ordered Hf0.5Zr0.5Se2 in #12, 2D slab, 1L
functional: HSE06@PBE
calculated band gap: 1.35 eV

ScGaAlN3 in Imm2, (010) surface, 4.4 Å film
functional: HSEsol
calculated band gap: 2.93 eV